Simulation summary

compound, space group, system, method, result
AlCo2Nb, P4/mmm, -, RPBE, density of states within about 0.2 eV of the Fermi level 0.736 states/eV per atom; mean Fermi velocity 3.830 10⁵ m/s
AgIn, P-6m2, -, LDA (VWN), density of states within about 0.2 eV of the Fermi level 0.288 states/eV per atom; mean Fermi velocity 11.17 10⁵ m/s
Si2GeSn, R3m, -, PBEsol, density of states within about 0.2 eV of the Fermi level 0.072 states/eV per atom
C15 Zn2Mg, -, -1% biaxial strain in the (001) plane, PBEsol, "density of states within about 0.2 eV of the Fermi level 0.232 states/eV per atom; energy relative to the unstrained cell 1.840 meV/atom; mean in-plane stress, positive in tension -1.623 GPa"